Within r2SCAN+rVV10, a surface Ni atom (bonded to 5 Si, and to W of the adsorbate; 0.1 Å below the adsorbate-free surface's top heavy atom) beside reacted WCl6 (split into Cl4W (on Ni and Si) and 2 × Cl (on Si)) on clean (010) face of orthorhombic NiSi (Pnma, shortest axis b) (coverage 0.89 per nm²) (remark: the thin slab distorts; the surface is metastable, as it has a lower form; other products may be lower) is found to have a minimum bond distance r_min(Ni–Si) of 2.26 Å, a maximum bond distance r_max(Ni–Si) of 2.60 Å and a Ni(surface)-W(adsorbate) bond distance of 2.63 Å.